Simulation summary

| Crystal | Space group | Case | Theory | Remark | Transverse orbital magnetoresistance Δρ/ρ at Bλ = 100 T nm (averaged over three axes) [%] | Transverse orbital magnetoresistance Δρ/ρ at Bλ = 1000 T nm (averaged over three axes) [%] | Three-axis-averaged longitudinal orbital magnetoresistance at Bλ = 100 T·nm [%] | Three-axis-averaged longitudinal orbital magnetoresistance at Bλ = 1000 T·nm [%] |
|---|---|---|---|---|---|---|---|---|
| tetragonal PSn | - | cell and coordinates from the r²SCAN meta-GGA | r2SCAN with spin–orbit coupling + Boltzmann transport with a constant mean free path | not checked against measurements | 0.33 | 13 | 0.068 | 2.8 |
| As$_{2}$KRh$_{2}$ | I4/mmm, #139 | cell and coordinates from the r²SCAN meta-GGA | r2SCAN with spin–orbit coupling + Boltzmann transport with a constant mean free path | not checked against measurements | 0.95 | 41 | 0.21 | 9.0 |
| Au$_{4}$Lu | I4/m, #87 | cell and coordinates from the r²SCAN meta-GGA | LAK + Boltzmann transport with a constant mean free path | not checked against measurements | 1.1 | 33 | 0.78 | 22 |
| Cu$_{2}$La$_{2}$Mg | P4/mbm, #127 | cell and coordinates from the r²SCAN meta-GGA | r2SCAN with spin–orbit coupling + Boltzmann transport with a constant mean free path | not checked against measurements | 4.3 | 98 | 1.3 | 22 |
| BaNi$_{2}$P$_{2}$ | I4/mmm, #139 | cell and coordinates from the r²SCAN meta-GGA | HSE06 + Boltzmann transport with a constant mean free path | not checked against measurements | 0.95 | 34 | 0.26 | 11 |
| Pd5TlSe | P4/mmm | r2SCAN structure | r2SCAN with spin–orbit coupling + Boltzmann transport with a constant mean free path | not checked against measurements | 1.1 | 36 | 0.71 | 18 |
| Cu$_{2}$Sc | I4/mmm, #139 | cell and coordinates from the r²SCAN meta-GGA | r2SCAN + Boltzmann transport with a constant mean free path | not checked against measurements | 0.49 | 19 | 0.23 | 11 |
| D019 MoRh3 | P63/mmc | r2SCAN structure | LAK + Boltzmann transport with a constant mean free path | not checked against measurements | 1.2 | 37 | 0.39 | 7.0 |
| anti-post-perovskite NPV$_{3}$ | - | structure optimized with r2SCAN, axes chosen so that b > c > a | PBEsol + Boltzmann transport with a constant mean free path | not checked against measurements | 2.0 | 46 | 0.70 | 15 |
| Pd$_{2}$Tl | Pnma, #62 | crystal structure from r2SCAN, cell edges b, a, c in order of increasing length | r2SCAN with spin–orbit coupling + Boltzmann transport with a constant mean free path | not checked against measurements | 2.4 | 55 | 1.2 | 24 |
| BCMo$_{2}$ | Cmcm, #63 | geometry optimized at the r²SCAN level, axis convention c < a < b | PBEsol + Boltzmann transport with a constant mean free path | not checked against measurements; the lattice has imaginary phonons at 295 K in one or more functionals | 2.1 | 48 | 0.95 | 14 |
| Ga$_{13}$Nb$_{5}$ | Cmmm, #65 | geometry optimized at the r²SCAN level, axis convention c < a < b | LAK + Boltzmann transport with a constant mean free path | not checked against measurements | 3.3 | 94 | 1.1 | 16 |
| MnP-type PW | Pnma, #62 | crystal structure from r2SCAN, cell edges b, a, c in order of increasing length | PBEsol + Boltzmann transport with a constant mean free path | not checked against measurements | 0.91 | 30 | 0.47 | 12 |
| NbNiB | Cmcm | r2SCAN structure, axes c < a < b | r2SCAN with spin–orbit coupling + Boltzmann transport with a constant mean free path | not checked against measurements | 1.6 | 47 | 0.51 | 11 |
| skutterudite P$_{3}$Rh | - | cell and coordinates from the r²SCAN meta-GGA | HSE06 + Boltzmann transport with a constant mean free path | not checked against measurements; its Fermi surface is small, so slight doping could change this greatly | 3.9 | 240 | 0.24 | 3.1 |
| Hf2Ni3Si4 | Cmce | r2SCAN structure, axes a < c < b | LAK + Boltzmann transport with a constant mean free path | not checked against measurements | 1.9 | 47 | 0.70 | 14 |
| antiperovskite CInLa$_{3}$ | - | cell and coordinates from the r²SCAN meta-GGA | HSE06 + Boltzmann transport with a constant mean free path | not checked against measurements | 6.6 | 130 | 3.3 | 24 |
| CSnTi$_{2}$ MAX phase | P6$_{3}$/mmc, #194 | cell and coordinates from the r²SCAN meta-GGA | r2SCAN with spin–orbit coupling + Boltzmann transport with a constant mean free path | not checked against measurements | 1.6 | 41 | 0.23 | 5.4 |
| LaPd2Sb2 | P4/nmm | r2SCAN structure | PBEsol + Boltzmann transport with a constant mean free path | not checked against measurements | 4.0 | 78 | 1.8 | 21 |
| Heusler LiNi$_{2}$Sn | - | cell and coordinates from the r²SCAN meta-GGA | HSE06 + Boltzmann transport with a constant mean free path | not checked against measurements; the lattice has imaginary phonons at 295 K in one or more functionals | 0.84 | 20 | 0.13 | 4.0 |
| HfCuSiAs | P4/nmm | r2SCAN structure | HSE06 + Boltzmann transport with a constant mean free path | not checked against measurements | 2.9 | 110 | 1.8 | 50 |
| H$_{2}$Hf$_{2}$Pd | I4/mmm, #139 | cell and coordinates from the r²SCAN meta-GGA | r2SCAN with spin–orbit coupling + Boltzmann transport with a constant mean free path | not checked against measurements | 0.86 | 32 | 0.36 | 12 |
| LaRh$_{3}$ | R-3m, #166 | cell and coordinates from the r²SCAN meta-GGA | PBEsol + Boltzmann transport with a constant mean free path | not checked against measurements | 3.1 | 66 | 1.4 | 23 |
| base-centered orthorhombic (BCO) NiTi | - | structure optimized with r2SCAN, axes chosen so that b > c > a | r2SCAN + Boltzmann transport with a constant mean free path | not checked against measurements | 1.2 | 37 | 0.52 | 8.8 |